Calculated properties

Task: estimate the DD-PBE0 on r2SCAN geometries result for interstitial Ir in amorphous Hf<sub>2</sub>Si<sub>2</sub>O<sub>5</sub>N<sub>2</sub> (q = 0, cell-to-cell mean) (remark: not checked against measurements; a learned potential made the glass).
Answer: barrier to diffuse 10 Å from its lowest-energy site 3.21 eV

Q: What does BEEF-vdW on rev-vdW-DF2 geometries give for an ordered monolayer of the alcohol C18H38O (R-OH → RO* + ½ H2, R = octadecyl) on clean Al(111) (remark: not checked against measurements; a thicker slab binds a little more weakly; a small difference, which magnifies errors)?
A: The ΔE per added molecule (3.63 → 4.15 molecules/nm², ΔE < 0 favorable) is -2.1 eV and the ΔE per added molecule (4.15 → 4.84 molecules/nm², ΔE < 0 favorable) is 0.3 eV.

Task: estimate the hybrid DFT (HSE06) result for oxygen vacancy near the Si<sub>2</sub>N<sub>2</sub>O/Si(001) interface (z = 4.5 Å into a-Si<sub>2</sub>N<sub>2</sub>O (z = 0 at interface 1), bonding neighbors: 2 Si) (remark: one site in one model).
Answer: total spin magnetic moment (q = 0) 0.00 μB and shortest distance between Si atoms on opposite sides of the vacancy, charge state 0 2.38 Å

Q: What does LC-ωPBE-D3(BJ)/SMD//B3LYP-D4 give for the B-O bond-breaking reaction of water with the borosilicate glass model B(OH)<sub>2</sub>-OSi(OH)<sub>3</sub> in aqueous solution (associative route in pure H₂O, 2 explicit waters in addition to the reactants) (remark: this method missed its lab check; the change with temperature is unreliable)?
A: The decadic logarithm of the Eyring–Polanyi rate per bond in s⁻¹ at 80 °C in neat water is 0.9 and the decadic logarithm of the Eyring–Polanyi rate per bond in s⁻¹ at 160 °C in neat water is 1.3.

Task: estimate the DFT-PBEsol result for anatase-type TiO<sub>2</sub> with Ti-site co-doping by 1 Sc and 1 P per 16 formula units (energetically preferred among sampled configurations, mechanically free) (remark: the same calculation in r2SCAN+rVV10 missed its lab check; these methods wrongly put other TiO2 phases below rutile).
Answer: energy difference ΔE relative to the rutile structure -59.8 meV per formula unit

Q: What does LC-ωPBE-D3(BJ)/SMD//B3LYP-D4 give for the aqueous cleavage of the Si-N bond of Si(SiH3)3-NHSiH3 (a cluster model of silicon-rich nitride) by water (3 further explicit waters, in pure water, associative path) (remark: this method missed its lab check; the change with temperature is unreliable; ωB97M-V's Si-N barriers are far below those from measured etch rates)?
A: The decadic logarithm of the Eyring–Polanyi rate per bond in s⁻¹ at 80 °C in neat water is -4.2 and the decadic logarithm of the Eyring–Polanyi rate per bond in s⁻¹ at 160 °C in neat water is -2.7.

Q: What does r2SCAN+rVV10 give for a shorted capacitor of wurtzite Ga0.67Sc0.33N (0001) between W(110) electrodes (8 cation planes thick, ordered alloy with zigzag chains of the rarer cation, bcc W strained to fit the film, single domain) (remark: not checked against measurements)?
A: The bulk value of the average out-of-plane cation–anion polar shift is 0.58 Å.

Q: What does DD-PBE0 on HSE06 geometries give for the Be<sub>C</sub>–Mg<sub>C</sub> pair in cubic diamond (carbon) (charge -1, spin 1/2, about Cs symmetry, nucleus: Mg with 1 Be at 1.91 Å and 8 C at 1.94 to 2.57 Å, part of the defect, 2.01 Å from the atom with the most spin)?
A: The C<sub>Q</sub>(²⁵Mg) is 17.2 MHz and the N↑ − N↓ in the atom's Voronoi cell is 0.049 electrons.

Q: What does transition-state theory on HSE06-D3(BJ)//r2SCAN+rVV10 give for the reaction La-O-H* + ZnEt2 → La-O-ZnEt* + C2H6 (next cycle's ligand exchange; following O-H* + LaCp3 → O-La(C5H5)2* + CpH and then O-La(C5H5)2* + H2O → O-La(C5H5)(OH)* + CpH and then O-La(C5H5)(OH)* + H2O → O-La(OH)2* + CpH; the grafted La is bonded to two O and two OH of the surface) on hydroxylated α-cristobalite SiO<sub>2</sub>(101) (single silanols, 4.9 OH/nm²) (lateral cell size 1.63 nm²) (remark: r2SCAN+rVV10 missed its lab check on barriers; a higher saddle may lie on the way; other bonds change too; the starting surface has a lower form)?
A: The decadic logarithm of the unimolecular rate constant (s⁻¹) for reaction of the adsorbed complex at 100 °C is 6.1, the decadic logarithm of the unimolecular rate constant (s⁻¹) for reaction of the adsorbed complex at 200 °C is 7.5, the decadic logarithm of the unimolecular rate constant (s⁻¹) for reaction of the adsorbed complex at 300 °C is 8.5 and the decadic logarithm of the unimolecular rate constant (s⁻¹) for reaction of the adsorbed complex at 400 °C is 9.2.

Q: What does LAK on r2SCAN geometries give for a Ga atom (with a share of the trapped electrons; neighbours O at 1.91, 1.91 and 1.92 Å; nearest metal Ga at 2.53 Å; 1.49 Å from the defect) at an O vacancy with one H 3.0 Å away (charge -1; as H on metal; the missing O was bonded to 3 Ga; the metals nearest to the vacant site are Ga at 1.5 Å, Ga at 1.8 Å, Ga at 2.3 Å, Ga at 3.2 Å and Ga at 3.5 Å) in Ga<sub>2</sub>O<sub>3</sub> with an amorphous structure (remark: such values missed their lab check; a learned potential made the glass; metals trap two of the electrons)?
A: The C_Q (e²qQ/h) of ⁷¹Ga is -25.7 MHz and the η (EFG) is 0.19.

Q: What does DFT (r2SCAN) give for the Ga<sub>Ge</sub>–Si<sub>Ge</sub> pair in rutile germanium dioxide (ground-state configuration in each charge state) (remark: not checked against measurements)?
A: The P<sub>min</sub> (q = -1, E<sub>F</sub> at VBM), lowest principal value of the elastic dipole tensor P<sub>ij</sub> (P > 0 for expansion) is -4.6 eV, the elastic dipole P<sub>mid</sub> (intermediate eigenvalue, positive for outward expansion of the crystal), charge -1, E<sub>F</sub> = VBM is -4.0 eV and the elastic dipole tensor, max. principal value (q = -1, E<sub>F</sub> at VBM, > 0 for expansion) is -0.2 eV.

Task: estimate the DFT (r2SCAN) result for Cu incorporated on the Si sublattice where Si-terminated CoSi<sub>2</sub>(111) meets Ru(0001) in a coincidence lattice (most stable site, solute coverage 1 per 0.86 nm², surface-cell ratio 7:13, rotation angle 5.2°, Ru strain 2% and 2%) (remark: an idealized interface, with no sites tried inside the Ru).
Answer: nearest Co neighbor distance of the Cu solute 2.38 Å, nearest Si neighbor distance of the Cu solute 2.58 Å, nearest Ru neighbor distance of the Cu solute 2.69 Å, Bader charge of the copper solute 0.06 e and Voronoi volume of the Cu solute 13.0 Å3

Task: estimate the LAK on r2SCAN geometries result for an O atom (bonded to 3 In and 1 Zn at 2.07 to 2.22 Å) in amorphous phase of In-Ga-Zn-O with 2:1:2 cation stoichiometry (defect-free, melt-quenched sample 7) (remark: such values missed their lab check; a learned potential made the glass).
Answer: ¹⁷O quadrupole coupling constant (C_Q) -1.70 MHz

Q: What does DFT (r2SCAN) give for H substituting for O in a stack of amorphous HfO<sub>2</sub> sandwiched between TiN(001) electrodes (within the amorphous HfO<sub>2</sub> layer, d = 8.3 Å from the electrode's outermost plane, interface 1, 3 Hf neighbours, 8.6×10¹³ cm^-2) (remark: one site in one model)?
A: The charge state of the defect when the electrode sets the Fermi level is 1 e, the electron transfer to the electrode from the defect (QTAIM/Bader), number of electrons is 0.43, the net atomic charge of H from Bader analysis is -0.58 e and the nearest-neighbor distance of the H atom, to Hf is 1.990 Å.

Q: What does ωB97M-V/C-PCM//B3LYP-D4 give for Si–O bond cleavage in Si(OH)<sub>3</sub>-OSiH<sub>3</sub> (a cluster model of SiO<sub>2</sub>) by H<sub>3</sub>PO<sub>4</sub> in aqueous solution (plus 2 explicit H2O, etchant conc. 1 M, proceeding associatively) (remark: this method missed its lab check)?
A: The Gibbs free energy of association of the separated reactants into the reactant complex at 25 °C is 13.6 kJ mol⁻¹, the Gibbs free energy of the first intermediate (adduct) relative to the separated reactants at 25 °C is 27.4 kJ mol⁻¹, the free energy of the hydrogen-transfer transition state TS2 with respect to the isolated reactants at 25 °C is 70.4 kJ mol⁻¹, the G<sub>rel</sub> of the 3rd TS (Si-O bond-breaking step, T = 25 °C, zero at isolated reactants) is 57.2 kJ mol⁻¹ and the free energy of the product complex with respect to the isolated reactants at 25 °C is 21.3 kJ mol⁻¹.

Q: What does LAK on r2SCAN geometries give for a Ga atom (bonded to 4 O; 3.02 Å from the defect) at an O vacancy (charge +2; the missing O was bonded to 1 Ga and 2 Zn; nearest metals Ga at 1.9 Å, Zn at 2.6 Å, Zn at 3.0 Å, Ga at 3.0 Å and Zn at 3.6 Å) in amorphous Ga-Zn oxide (Ga:Zn = 1:2) (remark: such values missed their lab check; a learned potential made the glass)?
A: The C_Q (e²qQ/h) of ⁷¹Ga is 18.4 MHz.

Task: estimate the HSE06 on r2SCAN geometries result for an O atom (bonded to 3 In and 1 Zn; to 3 In without the defect; 3.33 Å from the defect) at interstitial H (charge -1; as H on metal; nearest metals Zn at 1.6 Å, Ga at 1.7 Å, Ga at 3.2 Å, Ga at 3.5 Å and Zn at 3.6 Å) in amorphous In-Ga-Zn oxide (In:Ga:Zn = 2:3:1) (remark: such values missed their lab check; a learned potential made the glass; usually not the lowest form at this charge).
Answer: ¹⁷O quadrupole coupling constant (C_Q) 1.61 MHz

Q: What does harmonic transition-state theory on RPBE//rev-vdW-DF2 give for the reaction Al(C2H5)(acac)* → Al(acac)* + C2H5* on Al-terminated Ni2Al3(10-11) (acac: acetylacetonate) (remark: the saddle has no imaginary mode on a rigid slab)?
A: The log10 of the rate constant of the forward reaction in s⁻¹ at 200 °C is 1.1, the log10 of the rate constant of the forward reaction in s⁻¹ at 300 °C is 2.9, the log10 of the rate constant of the forward reaction in s⁻¹ at 400 °C is 4.2 and the log10 of the site-normalized backward rate constant in s⁻¹ at unit coverages, 300 °C is 6.5.

Q: What does r2SCAN on r2SCAN+rVV10 geometries give for a surface Hf atom (bonded to 6 O, and to N of the adsorbate; 1.5 Å below the adsorbate-free surface's top heavy atom; one of 2 alike) beside the adsorbed product of the step O-Hf(NEtMe)3* + O → O-Hf(NEtMe)2(NMeCHMe)* + OH (earlier: Hf(NEtMe)4 binds at O-H and loses NEtMe as HNEtMe) on surface-hydroxylated m-HfO<sub>2</sub>(-111) (2.3 OH_t and 2.3 OH_br per nm²) (at a coverage of 0.76/nm²) (remark: the product may have lower forms)?
A: The ground-state Bader charge of Hf is 2.65 e and the Hf local magnetic moment (spin part, ground state) is 0.00 μB.

Q: What does RPBE//rev-vdW-DF2 give for NH<sub>2</sub>N(ads) → NH<sub>2</sub>(ads) + N(ads) on the Ir(100) surface?
A: The E<sub>TS</sub> − E<sub>IS</sub>, with the adsorbed reactant as initial state is 0.66 eV.

Q: What does HISS give for an N vacancy near the interface of pseudomorphic Al0.5Ga0.5N on GaN(0001) (3.6 Å into the GaN from interface 2, the N face, (000-1), of GaN against Al0.5Ga0.5N, at a site bonded to 4 Ga, Fermi level at the VBM of GaN, against N2 molecules) (remark: one site in one model; not checked against measurements)?
A: The E<sub>f</sub> (q = +3) is -0.69 eV, the E<sub>f</sub> (q = +2) is 0.25 eV, the E<sub>f</sub> (q = +1) is 1.11 eV, the E<sub>f</sub> (q = 0) is 4.71 eV and the E<sub>f</sub> (q = -1) is 8.37 eV.

Q: What does rev-vdW-DF2//r2SCAN+rVV10 give for O<sub>3</sub> on fluorinated anatase TiO<sub>2</sub>(001) exposing 4.7 terminal F per 100 Å² (adsorbed as the whole molecule, 0.78 per square nanometre) (remark: not checked against measurements; the real surface's reconstruction is left out)?
A: The ΔE<sub>ads</sub> (negative means binding) is -0.33 eV.

Task: estimate the r2SCAN-D4/SMD//B3LYP-D4 result for Ti-O bond breaking by HF(aq) plus H<sub>3</sub>O⁺(aq) in TiO<sub>2</sub> modeled as a Ti(OH)<sub>3</sub>-OTi(OH)<sub>3</sub> cluster (3 extra explicit H2O, [preassociated etchant] = 1 M, via initial coordination of the entering group to the metal) (remark: this method missed its lab check; includes the metal's uptake of water; the metal may hold too few waters; forms with a further bridge, which can be much lower, were left out).
Answer: Gibbs free energy of association of the separated reactants into the reactant complex at 25 °C -36.4 kJ mol⁻¹, Gibbs energy of activation for TS1 measured from the separated reactants (Ti-F formation and H transfer, 25 °C) -31.4 kJ mol⁻¹, ΔG(INT) relative to isolated reactants (bond unbroken, new metal-bound group other than H₂O, T = 25 °C) -77.8 kJ mol⁻¹ and free energy of the product complex with respect to the isolated reactants at 25 °C -42.9 kJ mol⁻¹

Task: estimate the RPBE//rev-vdW-DF2 result for Ni(CH<sub>2</sub>CHCH<sub>2</sub>)<sub>2</sub>* → Ni(CH<sub>2</sub>CHCH<sub>2</sub>)(CH<sub>2</sub>CHCH)* + H* on the Ni/Si-terminated NiSi(010) surface (lattice parameters b < a < c).
Answer: E<sub>TS</sub> − E<sub>IS</sub>, with the adsorbed reactant as initial state 1.08 eV and energy of the activated complex relative to the reactant in the gas phase -0.60 eV

Q: What does harmonic transition-state theory on r2SCAN+rVV10//rev-vdW-DF2 give for the step AlH(CH<sub>3</sub>)<sub>2</sub>I* + Cu* -> Al(CH<sub>3</sub>)<sub>2</sub>I* + CuH* over Al/Cu-terminated θ CuAl<sub>2</sub>(101) (remark: the same calculation in rev-vdW-DF2 missed its lab check on barriers; an adsorbate has partly split; further bonds break past the saddle)?
A: The log10 of the site-normalized backward rate constant in s⁻¹ at unit coverages, 300 °C is 11.8.

Task: estimate the HSE06 on r2SCAN geometries result for an O atom (bonded to 3 Ga; 3.50 Å from the defect) at an O vacancy (charge 0; the missing O was bonded to 3 Ga; nearest metals Ga at 1.5 Å, Ga at 1.7 Å, Ga at 2.9 Å, Ga at 3.0 Å and Zn at 3.5 Å) in a-Ga-Zn-O (cation ratio Ga:Zn = 5:1) (remark: such values missed their lab check; a learned potential made the glass).
Answer: ¹⁷O quadrupole coupling constant (C_Q) 6.88 MHz

Task: estimate the RPBE result for P at the Σ11 (332)[1-10] symmetric tilt grain boundary in fcc Cu (0.83 solute atoms/nm²) (remark: the same calculation in r2SCAN missed its lab check).
Answer: most negative segregation energy among the sites, from the most stable site in bulk Cu (negative = attractive) -0.51 eV

Task: estimate the r2SCAN+rVV10 result for Fe_3 cluster on the clean GaN(10-10) surface (minimum-energy configuration found, non-reacted with the surface) (remark: this method missed its lab check; the intact adatom is only metastable).
Answer: E<sub>b</sub> = [n E<sub>adatom</sub>/slab − E<sub>cluster</sub>/slab − (n − 1) E<sub>slab</sub>]/n 0.44 eV and E_(N−1) + E<sub>1</sub> − E<sub>N</sub> (adsorbed clusters and isolated adatom) 0.72 eV

Task: estimate the DFT (r2SCAN) result for Mg<sub>Ti</sub> in Ti<sub>3</sub>SiC<sub>2</sub> (titanium silicon carbide) [P6<sub>3</sub>/mmc, no. 194] (lowest-energy inequivalent site) (remark: not checked against measurements).
Answer: heat of solution of magnesium (references: bulk Mg and bulk Ti) 2.74 eV

Task: estimate the r2SCAN+rVV10 result for CHF<sub>3</sub> adsorbed on the hydroxylated (0001) surface of wurtzite ZnO with 5.6 bridging OH per nm² (adsorbed as the whole molecule, 0.92 per square nanometre) (remark: the slab has an unscreened polarization field; a bond of the surface opens).
Answer: minimum non-bonding separation of adsorbate H from surface O 2.00 Å, maximum change in C–F bond length upon adsorption 0.015 Å and maximum change in C–H bond length upon adsorption 0.007 Å

Q: What does BEEF-vdW on rev-vdW-DF2 geometries give for an ordered monolayer of the thiol C4H10S (R-SH → RS* + ½ H2, R = butyl) on clean TiC(100) (packing density 4.29 molecules/nm², 2 per supercell) (remark: not checked against measurements)?
A: The average reaction energy per adsorbate (uncoated surface and gas as reference, negative = favourable) is -0.58 eV and the WF of the uncoated surface is 4.65 eV.

Q: What does DFT (LDA) give for polar o-ZrO<sub>2</sub> with 6.25% of the cations replaced by Er and 1.56% of the O sites left vacant as compensation ((111) film, ε<sub>xx</sub> = ε<sub>yy</sub> = -2%, single SQS cell (Zr<sub>30</sub>Er<sub>2</sub>O<sub>63</sub>), lowest unconstrained switching pathway found, 32 f.u. switched) (remark: not checked against measurements)?
A: The energy barrier to polarisation reversal, ΔE<sub>b</sub> is 17.5 meV per formula unit.